Computed values

crystal	space group	method	result
monoclinic K<sub>2</sub>Pb<sub>2</sub>Te<sub>2</sub>Se	No. 12	r2SCAN shifted to the HSE06 gap + SOC	refractive index along c* at a wavelength of 589 nm 2.66; refractive index along the b axis at 589 nm 3.04; a-axis refractive index at 589 nm 3.16
trigonal Ba<sub>2</sub>RhAgIn<sub>6</sub>	No. 164	DFT (r2SCAN)	Ba 5d contribution to N(E<sub>F</sub>) in states per eV per Ba atom 0.55; Rh 4d contribution to N(E<sub>F</sub>) in states per eV per Rh atom 0.80; Ag 4d contribution to N(E<sub>F</sub>) in states per eV per Ag atom 0.079; In 5s contribution to N(E<sub>F</sub>) in states per eV per In atom 0.065; In 5p contribution to N(E<sub>F</sub>) in states per eV per In atom 0.49
orthorhombic Sr<sub>2</sub>SnGe<sub>2</sub>	No. 65	hybrid DFT (HSE06)	calculated E<sub>gap</sub> 0.0 eV
trigonal NaBaNpCl<sub>6</sub>	No. 163	r2SCAN+U	convex hull distance ΔE<sub>hull</sub> 69 meV per atom; density 3.46 g/cm^3